Simulation summary

θ-Al2O3 [C2/m], interstitial S, in the lowest form on its migration path by HSE (remark: not checked against measurements) => V_rel (q = 0) 16.0 Å³
monoclinic ZrO2 [P2_1/c, no. 14], niobium-scandium pair (NbZr–ScZr), in its lowest form at each charge by DD-r2SCAN (remark: not checked against measurements) => V_rel (q = 0) -4.6 Å³, strain derivative of the formation energy in charge state 0 under tensile biaxial strain in the (001) plane 94 meV/%, ∂E_form/∂ε for [100] uniaxial loading with free lateral relaxation, tensile strain positive, charge 0 25 meV/%